[r²SCAN] Ba₈As₃Te₃ (No. 146): V/N = 38.2 Å³/atom
[r²SCAN] Y5Ni3 (Cmcm): V/N = 23.6 Å³/atom
[r²SCAN] Ti₂PtAuBN (No. 164): crystallographic density Dx = 11.61 g/cm3, E_compound − E_competing phases = 91 meV atom⁻¹, E_coh = 5.98 eV per atom, DOS(EF) = 0.43 per eV per atom
[DD-r2SCANH] BeB₂O₄ (No. 148): lowest direct band-to-band transition energy minus band gap in DD-r2SCANH = 0.00 eV